r2SCAN on HSE06 geometries gives the magnesium–fluorine complex (Mg_Si–Fᵢ) in 4H-SiC (4H polytype, charge 0, spin 1/2, on the quasi-cubic site of Si, about Cs symmetry, nucleus: C with 3 Si at 1.81 to 1.83 Å and 1 Mg at 2.02 Å, 3.61 Å from the atom with the most spin, mean of 2 alike) (remark: in a test radical the isotropic part was over 25% off the all-electron value) an isotropic ¹³C hyperfine coupling constant of 5.29 MHz and a ¹³C anisotropic hyperfine parameter b (A∥ = a + 2b) of 4.57 MHz.